Calculated properties

Calculations on an extra N atom in amorphous W36Si14N50 (mean over cells, without zero-point energy) with RPBE on rescaled r2SCAN geometries (remark: not checked against measurements; an unconverged hop may be higher; one hop may have a higher saddle; leaves out a cell with no converged saddle; exchange with the host's own atoms wasn't searched, and may be easier; for H in metallic glasses such barriers are mostly above the measured ones; a learned potential made the glass) yield an activation energy of permeation (per atom, from N2 gas) of 2.13 eV and an activation energy of diffusion of 3.16 eV.
Calculations on an excess carbon atom in a-Ru$_{70}$Ta$_{30}$ (in one cell, at the highest saddle of the easiest endless path, with nearby atoms Ru 1.98, Ru 1.98, Ru 2.04, Ru 2.09, Ta 2.21, Ta 2.55 Å away, without zero-point energy) with PBEsol on rescaled r2SCAN geometries (remark: not checked against measurements; for H in metallic glasses such barriers are mostly above the measured ones; a learned potential made the glass) yield an activation energy of permeation (per atom, from diamond) of 0.84 eV and an activation energy of diffusion of 1.30 eV.
With RPBE on rescaled r2SCAN geometries, we obtain for an excess boron atom in a-WSi$_{2}$ (in one cell, at the highest saddle of the easiest endless path, with nearby atoms Si 2.07, Si 2.10, Si 2.11, Si 2.16, W 2.18 Å away, without zero-point energy) (remark: not checked against measurements; for H in metallic glasses such barriers are mostly above the measured ones; a learned potential made the glass) an activation energy of permeation (per atom, from α-rhombohedral B) of 1.51 eV.
With PBEsol on rescaled r2SCAN geometries, we obtain for an excess nitrogen atom in a-Ta$_{4}$N (in one cell, at the highest saddle of the easiest endless path, with nearby atoms Ta 1.96, Ta 2.00, Ta 2.20, Ta 2.26, Ta 2.31 Å away, without zero-point energy) (remark: not checked against measurements; exchange with the host's own atoms wasn't searched, and may be easier; for H in metallic glasses such barriers are mostly above the measured ones; a learned potential made the glass) an activation energy of permeation (per atom, from N2 gas) of -1.04 eV and an activation energy of diffusion of 1.89 eV.
With r2SCAN meta-GGA, we obtain for an excess fluorine atom in a-W$_{36}$Si$_{14}$N$_{50}$ (in one cell, at the highest saddle of the easiest endless path, with nearby atoms Si 1.76, W 2.05, N 2.25 Å away, without zero-point energy) (remark: not checked against measurements; for H in metallic glasses such barriers are mostly above the measured ones; a learned potential made the glass) an activation energy of permeation (per atom, from F2 gas) of -0.33 eV.
Calculations on an extra F atom in amorphous Ta50N32O18 (mean over cells, without zero-point energy) with PBEsol on rescaled r2SCAN geometries (remark: not checked against measurements; a cell of the glass isn't fully settled; the settled glass's own saddles weren't calculated, which makes the barrier unsure; for H in metallic glasses such barriers are mostly above the measured ones; a learned potential made the glass) yield an activation energy of permeation (per atom, from F2 gas) of -1.11 eV.
Calculations on an excess hydrogen atom in a-Ru$_{70}$Ta$_{30}$ (averaged over cells, excluding ZPE) with r2SCAN meta-GGA (remark: this method missed its lab check on diffusion barriers; for H in metallic glasses such barriers are mostly above the measured ones; a learned potential made the glass) yield an activation energy of permeation (per atom, from H2 gas) of 0.37 eV and an activation energy of diffusion of 0.56 eV.
With PBEsol on rescaled r2SCAN geometries, we obtain for an excess hydrogen atom in a-Ta$_{50}$C$_{25}$N$_{25}$ (in one cell, at the highest saddle of the easiest endless path, with nearby atoms Ta 1.80, Ta 1.84, C 1.85, Ta 2.19, Ta 2.25 Å away, without zero-point energy) (remark: not checked against measurements; a cell of the glass isn't fully settled; the settled glass's own saddles weren't calculated, which makes the barrier unsure; for H in metallic glasses such barriers are mostly above the measured ones; a learned potential made the glass) an activation energy of permeation (per atom, from H2 gas) of 0.76 eV and an activation energy of diffusion of 1.44 eV.
Calculations on an extra N atom in amorphous Ru37Ta37N26 (in one cell, at the highest saddle of the easiest endless path, with nearby atoms Ru 1.90, Ru 1.90, Ru 2.13, Ta 2.15, Ta 2.46 Å away, without zero-point energy) with PBEsol on rescaled r2SCAN geometries (remark: not checked against measurements; exchange with the host's own atoms wasn't searched, and may be easier; for H in metallic glasses such barriers are mostly above the measured ones; a learned potential made the glass) yield an activation energy of permeation (per atom, from N2 gas) of 0.66 eV and an activation energy of diffusion of 1.85 eV.
With PBEsol on rescaled r2SCAN geometries, we obtain for an excess fluorine atom in a-W$_{4}$N (averaged over cells, excluding ZPE) (remark: not checked against measurements; an unconverged hop may be higher; a cell of the glass isn't fully settled; the settled glass's own saddles weren't calculated, which makes the barrier unsure; for H in metallic glasses such barriers are mostly above the measured ones; a learned potential made the glass) an activation energy of permeation (per atom, from F2 gas) of 0.42 eV.
Calculations on an excess helium atom in a-MoN (in one cell, at the highest saddle of the easiest endless path, with nearby atoms Mo 1.89, N 1.92, N 2.14, N 2.16, Mo 2.19, Mo 2.30, Mo 2.32 Å away, without zero-point energy) with r2SCAN meta-GGA (remark: not checked against measurements; an unconverged hop may be higher; the chain of hops may not join up in DFT; for H in metallic glasses such barriers are mostly above the measured ones; a learned potential made the glass) yield an activation energy of permeation (per atom, from He gas) of 3.78 eV and an activation energy of diffusion of 3.06 eV.
With r2SCAN meta-GGA, we obtain for an excess fluorine atom in a-Ta$_{75}$Si$_{25}$ (single supercell, highest TS on the easiest percolation path, d(Ta) = 2.10, 2.11, 2.47 Å, w/o ZPE) (remark: not checked against measurements; for H in metallic glasses such barriers are mostly above the measured ones; a learned potential made the glass) an activation energy of permeation (per atom, from F2 gas) of -0.85 eV and an activation energy of diffusion of 1.58 eV.
Calculations on an excess fluorine atom in a-Ti$_{47}$N$_{33}$O$_{20}$ (single supercell, highest TS on the easiest percolation path, d(Ti) = 1.93, 1.98, 2.41 Å, w/o ZPE) with PBEsol on rescaled r2SCAN geometries (remark: not checked against measurements; for H in metallic glasses such barriers are mostly above the measured ones; a learned potential made the glass) yield an activation energy of permeation (per atom, from F2 gas) of -2.13 eV.
Calculations on an excess oxygen atom in a-W$_{39}$Si$_{23}$N$_{38}$ (single model, transition state limiting the easiest long-range path, neighbours Si (1.70 Å), Si (1.81 Å), N (2.34 Å), ZPE not included) with RPBE on rescaled r2SCAN geometries (remark: not checked against measurements; for H in metallic glasses such barriers are mostly above the measured ones; a learned potential made the glass) yield an activation energy of permeation (per atom, from triplet O2 gas) of -0.13 eV.
Calculations on an excess carbon atom in a-Ru$_{37}$Ta$_{37}$N$_{26}$ (single cell, bottleneck of the minimum-barrier percolating pathway, d(Ru) = 1.83, 1.88, 2.02, 2.11 Å, no zero-point correction) with PBEsol on rescaled r2SCAN geometries (remark: not checked against measurements; an unconverged hop may be higher; for H in metallic glasses such barriers are mostly above the measured ones; a learned potential made the glass) yield an activation energy of permeation (per atom, from diamond) of 1.47 eV and an activation energy of diffusion of 1.81 eV.
Calculations on an excess nitrogen atom in a-Ru$_{70}$Ta$_{30}$ (in one cell, at the highest saddle of the easiest endless path, with nearby atoms Ru 1.97, Ru 2.00, Ru 2.01, Ru 2.09, Ta 2.13, Ta 2.59 Å away, without zero-point energy) with r2SCAN meta-GGA (remark: not checked against measurements; for H in metallic glasses such barriers are mostly above the measured ones; a learned potential made the glass) yield an activation energy of permeation (per atom, from N2 gas) of 0.83 eV.
Calculations on an excess fluorine atom in a-Ru$_{70}$Ta$_{30}$ (in one cell, at the highest saddle of the easiest endless path, with nearby atoms Ru 2.10, Ru 2.19, Ru 2.40, Ta 2.45, Ta 2.46, Ru 2.54 Å away, without zero-point energy) with PBEsol on rescaled r2SCAN geometries (remark: not checked against measurements; for H in metallic glasses such barriers are mostly above the measured ones; a learned potential made the glass) yield an activation energy of permeation (per atom, from F2 gas) of 0.31 eV.
Calculations on an excess nitrogen atom in a-Ta$_{50}$N$_{32}$O$_{18}$ (single cell, bottleneck of the minimum-barrier percolating pathway, d(Ta) = 1.95, 1.96, 2.02, 2.15 Å, no zero-point correction) with RPBE on rescaled r2SCAN geometries (remark: not checked against measurements; exchange with the host's own atoms wasn't searched, and may be easier; for H in metallic glasses such barriers are mostly above the measured ones; a learned potential made the glass) yield an activation energy of permeation (per atom, from N2 gas) of 1.01 eV.
Calculations on an excess sulfur atom in a-Ti$_{42}$Si$_{8}$N$_{50}$ (in one cell, at the highest saddle of the easiest endless path, with nearby atoms Ti 2.36, Ti 2.54, N 2.55, Ti 2.56, N 2.64, Ti 2.67, Ti 2.74, Ti 2.98 Å away, without zero-point energy) with RPBE on rescaled r2SCAN geometries (remark: not checked against measurements; for H in metallic glasses such barriers are mostly above the measured ones; a learned potential made the glass) yield an activation energy of permeation (per atom, from triplet S2 gas) of 2.67 eV.
With PBEsol on rescaled r2SCAN geometries, we obtain for an excess helium atom in a-Ti$_{35}$Al$_{15}$N$_{50}$ (in one cell, at the highest saddle of the easiest endless path, with nearby atoms N 1.95, N 2.04, Ti 2.18, Ti 2.27, Ti 2.60 Å away, without zero-point energy) (remark: not checked against measurements; for H in metallic glasses such barriers are mostly above the measured ones; a learned potential made the glass) an activation energy of permeation (per atom, from He gas) of 2.60 eV.
Calculations on an extra F atom in amorphous Ti42C17N41 (in one cell, at the highest saddle of the easiest endless path, with nearby atoms Ti 1.97, Ti 2.23, N 2.37 Å away, without zero-point energy) with RPBE on rescaled r2SCAN geometries (remark: not checked against measurements; for H in metallic glasses such barriers are mostly above the measured ones; a learned potential made the glass) yield an activation energy of permeation (per atom, from F2 gas) of -1.48 eV and an activation energy of diffusion of 2.32 eV.
With r2SCAN meta-GGA, we obtain for an extra C atom in amorphous Ru72B28 (in one cell, at the highest saddle of the easiest endless path, with nearby atoms Ru 1.89, Ru 1.90, Ru 2.05, Ru 2.13, Ru 2.31 Å away, without zero-point energy) (remark: not checked against measurements; for H in metallic glasses such barriers are mostly above the measured ones; a learned potential made the glass) an activation energy of permeation (per atom, from diamond) of 1.96 eV and an activation energy of diffusion of 1.67 eV.
Calculations on an excess chlorine atom in a-TiN (in one cell, at the highest saddle of the easiest endless path, with nearby atoms Ti 2.23, Ti 2.39, Ti 2.46, Ti 2.54, N 2.55, Ti 2.66, Ti 2.76 Å away, without zero-point energy) with PBEsol on rescaled r2SCAN geometries (remark: not checked against measurements; one hop may have a higher saddle; the chain of hops may not join up in DFT; for H in metallic glasses such barriers are mostly above the measured ones; a learned potential made the glass) yield an activation energy of permeation (per atom, from Cl2 gas) of 2.46 eV.
With RPBE on rescaled r2SCAN geometries, we obtain for an extra H atom in amorphous Ti42C17N41 (in one cell, at the highest saddle of the easiest endless path, with nearby atoms C 1.43, C 1.52, Ti 1.87, Ti 1.95 Å away, without zero-point energy) (remark: not checked against measurements; for H in metallic glasses such barriers are mostly above the measured ones; a learned potential made the glass) an activation energy of permeation (per atom, from H2 gas) of 1.25 eV and an activation energy of diffusion of 1.54 eV.